Ho₂AlSn₂ (P4/mbm) was studied in DFT-r2SCAN, where its formation enthalpy equals -0.57 eV atom⁻¹.

Within DFT-r2SCAN, Li₄BaN₂ (Pmmm) is found to have a formation enthalpy of -0.47 eV atom⁻¹.

Within r2SCAN+rVV10, KSnP (R-3m) is found to have a formation enthalpy of -0.46 eV atom⁻¹.

Within r2SCAN+rVV10, WSCl₄ (I4) is found to have a formation enthalpy of -1.00 eV atom⁻¹.

TiCrRu2As2 (R3m) was studied in DFT-r2SCAN, where its formation enthalpy equals -0.37 eV atom⁻¹.

Within r2SCAN+rVV10, Cu₃NbSe₃S (R3m) is found to have a formation enthalpy of -0.61 eV atom⁻¹.

Within DFT-HSE06, Cu₃TeS₃Cl (R3m) is found to have a formation enthalpy of -0.33 eV atom⁻¹.

Li₃H₂ (R-3m) was studied in rev-vdW-DF2, where its formation enthalpy equals -0.30 eV atom⁻¹.

Na4In2F (Cmmm) was studied in DFT-r2SCAN, where its formation enthalpy equals -0.93 eV atom⁻¹.

Within r2SCAN+rVV10, CsTi₂Bi₂O (P4/mmm) is found to have a formation enthalpy of -1.27 eV atom⁻¹.

Within DFT-r2SCAN, Si₃P₂ (P2₁/m) is found to have a formation enthalpy of -0.08 eV atom⁻¹.

Within DFT-r2SCAN, RuIr (P-6m2) is found to have a formation enthalpy of -0.03 eV atom⁻¹.